{"compound": "hexagonal close-packed Ir", "system": "-3% biaxial strain in the (11-20) plane", "method": "PBEsol", "remark": "doubtful", "average Fermi velocity [10⁵ m/s]": 4.963}
{"compound": "ordered In0.5Ga0.5Se", "space_group": "P4/mmm", "method": "PBEsol", "remark": "doubtful", "average Fermi velocity [10⁵ m/s]": 8.112}